Q: What does DFT-HSE06 give for Cs₃Ce₂SnS₆ (C2/m, no. 12)?
A: The computed minimum direct band gap is 0.31 eV.

Q: What does DFT-HSE06 give for C₆H₅K₂NaO₇ (P-1, no. 2)?
A: The computed minimum direct band gap is 6.39 eV and the computed band gap including spin-orbit coupling is 6.24 eV.

Task: estimate the DFT-HSE06 result for Zn3BeTe4 (I-42m).
Answer: computed minimum direct band gap 2.81 eV, computed band gap including spin-orbit coupling 2.48 eV and computed min. direct gap (incl. SOC) 2.50 eV

Task: estimate the DFT-HSE06 result for Li3CaP2 (Immm).
Answer: computed minimum direct band gap 1.81 eV and computed band gap including spin-orbit coupling 1.53 eV